First-principles data

| formula | symmetry | functional | remark | result |
|---|---|---|---|---|
| SmPaO4 (samarium protactinium oxide) | R-3m | r2SCAN | - | bulk modulus B_0 200 GPa |
| intermetallic CoNi9 (010) | Cmcm | r2SCAN | on the second side of (010), next to Ni | r²SCAN barrier height E_b for dissociative chemisorption of gaseous H2O 0.23 eV; H2O dissociation barrier relative to the adsorbed molecule at the r2SCAN level 0.77 eV; r2SCAN transition-state energy for H2O dissociation 0.23 eV; H2O dissociated-state energy with the fragments next to each other (r2SCAN meta-GGA) -0.74 eV |